Crystal	System	Theory	Remark	Infrared band strength per cell for out-of-plane polarisation [km/mol]
(101) surface of α-cristobalite SiO$_{2}$ with 4.9 Q³ silanols/nm²	band of the antisymmetric N-H stretch of weakly hydrogen-bonded NH2 bonded to N (one mode per cell) at the reacting site after the step O-MoCl4* + N2H4 → O-MoCl3(NHNH2)* + HCl (earlier: MoCl5 binds at O-H and loses Cl as HCl), in-plane cell area of 1.6 nm²	rev-vdW-DF2	not checked against measurements; the product may have lower forms	1.0
clean Si(001)-2×1	band of the Si-Ge stretch of GeH3 bonded to Si (mixed with the motion of the slab's own bonds; one mode per cell) at the reacting site after the step GeH4(g) → GeH3* + H* (at the two atoms of one dimer (bare Si and bare Si)), 2.4 nm² cell	PBEsol	not checked against measurements; the product may have lower forms	0.1